Calculated properties

[PBEsol] Mg2AgPd2Sn (C2/m): volume = 16.8 Å³/atom
[PBEsol] BeS4Zn3 (P-43m, no. 215): hole mass (harmonic mean over directions) = 0.453 m_e, shear modulus (Hill average) = 40.23 GPa, Young's modulus (Hill average) = 103.9 GPa, elastic constant C11 = 117.4 GPa, elastic constant C12 = 65.86 GPa, elastic constant C44 = 54.20 GPa
[PET-OMat-S (machine-learned potential)] HfMoSi (Ima2, no. 46): lowest optical phonon at the zone centre (negative if imaginary) = 113.7 cm⁻¹
[HSE06] Pb3SeSn2Te4 (R-3m, no. 166), (11-20) in-plane biaxial strain of +0.8%: lowest optical phonon at the zone centre (negative if imaginary) = -34.23 cm⁻¹